Calculated properties

harmonic transition-state theory on rev-vdW-DF2 run on MoCl4(ads) → MoCl3(ads) + Cl(ads) on Mo(110) at a C2H5 precoverage of 3.6 nm⁻², A = 1.12 nm² (remark: this method missed its lab check on clean surfaces' barriers; it may split as it lands; may be too fast, as any rise to the separated fragments isn't counted; further bonds break past the saddle) finished: log₁₀ of the forward rate constant kf (s⁻¹) at 200 °C = 10.7, log₁₀ of the forward rate constant kf (s⁻¹) at 300 °C = 11.0, log₁₀ of the forward rate constant kf (s⁻¹) at 400 °C = 11.2
DFT-r2SCAN run on NaCl (Fm-3m), (211) surface, 16.0 Å slab, relaxed in the 1×1 cell, cut between atomic planes 1.14 Å apart, with Na and Cl outermost on both sides, for the Na atom 1.71 Å below the outermost atom finished: out-of-plane displacement Δz from the bulk site (positive outward) = 0.19 angstrom, magnitude of the lateral shift from the unrelaxed bulk position = 0.24 angstrom, net Bader charge = 0.88 e, shortest sodium-chlorine distance = 2.648 angstrom